TiNiPd (P4/nmm, no. 129) / DFT (r2SCAN) / average volume per atom: 14 Å3/atom
Ba2AgSi3 (001) (Fddd, no. 70) / DFT (r2SCAN) / vacuum work function: 1.7 eV
ScMgTi2Al3 (P-6m2, no. 187) / DFT (r2SCAN) / average volume per atom: 18 Å3/atom
Sc3Mn18Sn19 (0001) (P6/mmm, no. 191) / DFT (r2SCAN) / specific surface energy: 0.3 J/m²
ThPt3 (P6_3/mmc, no. 194) / DFT (PBEsol) / volumetric mass density: 18.51 g/cc / electronic DOS g(EF): 0.31 per eV per atom
CuHf3S6 (P31m, no. 157) / DFT (r2SCAN) / shear modulus G: 33 GPa / Young's modulus: 83 GPa
Lu3Si6N11 (P4bm) / DFT (r2SCAN) / bulk modulus B: 149 GPa
V3Ni2Si (Fd-3m) / DFT (r2SCAN) / maximum local magnetic moment: 1.23 μB / saturation magnetisation μ_0M_s: 0.79 T / magnitude of the spin polarization at the Fermi level: 13 % / FM stabilisation energy against the most favourable competing order: 10 meV per magnetic atom
Mn2Co3Ga (Cmmm) / DFT (r2SCAN) / net magnetic moment μ: 0.0 μ_B/atom
Sr3Pb2SnTe6 (C2/m) / DFT (r2SCAN) / computed minimum direct energy gap: 1.72 eV / computed Eg (with SOC): 1.12 eV
LiNbO3-type MgTiO3 (R3c, no. 161), neutral O-site vacancy (VO) / DFT (r2SCAN) / ΔM_tot per vacancy: 0.00 μB
NaSc2S3 (10-11) (P6_3/mmc, no. 194) / DFT (r2SCAN) / specific surface energy: 0.8 J/m²